[r²SCAN] ZnGa2GeN4 (space group I-42m): shear modulus = 108 GPa, Young's modulus = 273 GPa
[r2SCAN+U] SrLaMnTaO6 (space group Pc): shear modulus = 66 GPa, Young's modulus = 172 GPa
[r²SCAN] Fe3Ir4 (space group C2/m): shear modulus = 136 GPa, Young's modulus = 347 GPa
[r²SCAN] Be2SeS (space group R3m): shear modulus = 63 GPa, Young's modulus = 152 GPa
[r2SCAN+rVV10] platinum ditelluride (space group P-3m1): shear modulus = 35 GPa, Young's modulus = 87 GPa
[r²SCAN] AgCr5S8 (space group Cm): shear modulus = 32.4 GPa, Young's modulus = 80 GPa
[r²SCAN] β-Ca3Al2N4: shear modulus = 76 GPa, Young's modulus = 188 GPa
[r2SCAN+U] Ti2VO4 (space group C2/c): shear modulus = 53 GPa, Young's modulus = 144 GPa